First-principles data

Calculations on interstitial O near the Ge(001)/GeO2 interface (1.2 Å into the Ge from interface 1, bonded to 2 Ge at charge 0, bonded to 2 Ge at charge -2) with HSE (remark: one site in one model; one charge is only metastable; the defect moves or rebonds away from this site; not converged with the cell's size; this method missed its lab check) yield an ε(0/-2) − E_VBM, Ge of 0.86 eV, a CTL (0/-2) depth below the Ge CBM of -0.20 eV, an Et − Ev (0/-2), a-GeO2 of 4.36 eV and a (0/-2) charge transition level below the CBM of amorphous GeO2 of 0.83 eV.